* AlI3* scission to AlI2* + I* on Al-terminated Al3Ti (110) precovered by 6.4 I nm⁻², lateral cell area: 1.4 nm²: RPBE//rev-vdW-DF2 (remark: the layer has a lower arrangement that the search missed; the surface itself rearranges; the layer rearranges into a higher form than its reference, and a lower one may exist; only an estimate, as no saddle converged) E_TS relative to the gas-phase reactant 3.64 eV, coverage-induced shift of the transition-state energy from its clean-surface value, both relative to the gas phase 4.99 eV